According to DFT-PBEsol, Co3Ni2Ag (P-6m2) has an aggregate shear-wave velocity V$_{S}$ of 2.850 km/s and a θ$_{D}$^el of 420.9 K.